{"formula": "MoK2OF5", "sg": "I4mm", "xc": "hybrid DFT (HSE06)", "magnetic moment per atom [μB/atom]": 0.11}
{"formula": "NbTbBa2O6(1 0 0) surface", "sg": "I4/m", "case": "d_slab = 5.9 Å", "xc": "hybrid DFT (HSE06)", "magnetic moment per atom [μB/atom]": 0.60}
{"formula": "CoTi4Zr", "sg": "P4/mmm", "xc": "DFT (LDA)", "magnetic moment per atom [μB/atom]": 0.00}
{"formula": "InZnMoF6(11-20) surface", "sg": "P312", "case": "d_slab = 8.2 Å", "xc": "r2SCAN+rVV10", "magnetic moment per atom [μB/atom]": 0.33}
{"formula": "Pt5Co(0 1 0) surface", "sg": "Cmmm", "case": "d_slab = 17.4 Å", "xc": "hybrid DFT (HSE06)", "magnetic moment per atom [μB/atom]": 0.62}
{"formula": "Co5Ru4", "sg": "I4/mmm", "xc": "DFT-PBEsol", "magnetic moment per atom [μB/atom]": 0.12}
{"formula": "TiNbVSn", "sg": "F-43m", "case": "(110) surface, 9.1 Å film", "xc": "GAM", "remark": "doubtful", "magnetic moment per atom [μB/atom]": 0.24}
{"formula": "IrNi2Co", "sg": "P4/mmm", "xc": "vdW-DF2", "magnetic moment per atom [μB/atom]": 0.92}
{"formula": "Co3Ir4Ru(1 1 0) surface", "sg": "P4/mmm", "case": "d_slab = 3.7 Å", "xc": "N12", "magnetic moment per atom [μB/atom]": 0.82}
{"formula": "NiCo2Ru3", "sg": "P3m1", "xc": "hybrid DFT (HSE06)", "magnetic moment per atom [μB/atom]": 0.85}
{"formula": "VTi2HfSe8", "sg": "P2/m", "xc": "DFT-PBEsol", "magnetic moment per atom [μB/atom]": 0.11}
{"formula": "CoFe4Mn2(11-20) surface", "sg": "R3m", "case": "d_slab = 3.6 Å", "xc": "DFT (r2SCAN)", "magnetic moment per atom [μB/atom]": 3.11}